Li$_{2}$MnCr$_{3}$O$_{8}$ [#186] by DFT-PBE -> density 4.319 g/cm³, mean distance to the nearest neighbour 1.910 Å, lattice constant a 5.799 Å, lattice constant c 9.316 Å, mean distance from the Cr site to its 6 nearest neighbours 1.966 Å
silicon (Si) [#206] by DFT-PBEsol -> density 2.588 g/cm³, mean distance to the nearest neighbour 2.337 Å, lattice constant a 6.606 Å, shortest distance from Si to another atom 2.337 Å [measured: density = 2.559 g/cm³ (Si-III (gamma), cubic, metastable, after pressure release), a = 6.64 Å (dense form, cubic)]
SnPb$_{4}$SSe$_{4}$ [#107] by rev-vdW-DF2 -> density 7.573 g/cm³, mean distance to the nearest neighbour 3.017 Å, lattice constant a 4.316 Å, lattice constant c 30.50 Å, mean distance from the Sn site to its 2 nearest neighbours 3.016 Å
MnCoNi [I4mm] by DFT-PBEsol (remark: not the ground state) -> density 8.796 g/cm³, mean distance to the nearest neighbour 2.384 Å, lattice constant a 2.808 Å, lattice constant c 8.264 Å, mean distance from the Mn site to its 14 nearest neighbours 2.569 Å
Sc6BiSb [P-6m2] by DFT-PBE -> density 5.386 g/cm³, mean distance to the nearest neighbour 3.167 Å, lattice constant a 6.460 Å, lattice constant c 5.123 Å, mean distance from the Sc site to its 12 nearest neighbours 3.199 Å
h-ScN [P63/mmc] by DFT-PBE -> density 3.621 g/cm³, mean distance to the nearest neighbour 2.151 Å, lattice constant a 3.725 Å, lattice constant c 4.500 Å, mean distance from the Sc site to its 4 nearest neighbours 2.176 Å [measured: ScN (phase not stated): density = 4.21 g/cm³ (theoretical density, cubic)]
ordered Ta$_{0.5}$Nb$_{0.5}$W [#12], C2/m-ordered, unlike-pair fraction 44% by DFT-PBEsol -> density 16.16 g/cm³, mean distance to the nearest neighbour 2.757 Å, lattice constant a 5.582 Å, lattice constant b 9.049 Å, lattice constant c 5.532 Å, β of the conventional cell 109.4 °
BePbSeS [#25] by DFT-PBEsol -> density 5.713 g/cm³, mean distance to the nearest neighbour 2.352 Å, lattice constant a 3.733 Å, lattice constant b 3.947 Å, lattice constant c 6.457 Å, mean distance from the Pb site to its 4 nearest neighbours 2.857 Å
β-magnesium hydride [#205] by DFT (r2SCAN) -> density 1.594 g/cm³, mean distance to the nearest neighbour 1.956 Å, lattice constant a 4.787 Å, shortest distance from Mg to another atom 1.956 Å [measured: MgH2 (β, rutile, P42/mnm): density = 1.42 g/cm³ (from unit cell)]
yttrium oxyselenide (Y$_{2}$O$_{2}$Se) [#164] by DFT-PBEsol -> density 5.686 g/cm³, mean distance to the nearest neighbour 2.399 Å, lattice constant a 3.798 Å, lattice constant c 6.750 Å, mean distance from the Y site to its 4 nearest neighbours 2.264 Å
KNa$_{2}$AuO$_{2}$ [#44] by DFT-PBE -> density 4.109 g/cm³, mean distance to the nearest neighbour 2.261 Å, lattice constant a 3.913 Å, lattice constant b 4.496 Å, lattice constant c 14.43 Å, mean distance from the Na site to its first shell of neighbours 2.406 Å
zinc metagermanate (ZnGeO$_{3}$) [#160] by r2SCAN+D3(BJ) -> density 5.425 g/cm³, mean distance to the nearest neighbour 1.909 Å, lattice constant a 3.073 Å, lattice constant c 20.89 Å, mean distance from the Ge site to its 6 nearest neighbours 1.985 Å